Calculated properties

PBEsol ΔSCF on r2SCAN+rVV10 geometries run on clean Mo(110), surface Mo atom (bonded to 10 Mo, and to 2 C and Ni of the adsorbate; 0.2 Å above the adsorbate-free surface's top heavy atom; one of 3 alike) beside intact adsorbed NiCp2, coverage 0.89 × 10¹⁴ cm⁻² (remark: its lab check passed, but had no case like this; partly dissociated, with a bond stretched by over 18%; at best metastable, as a reacted form is lower) finished: Mo 3d5/2 BE (vs. EF, one-point calibration to experiment) = 227.83 eV, Mo 3d5/2 chemical shift referenced to the substrate's own Mo 3d5/2 line = -0.07 eV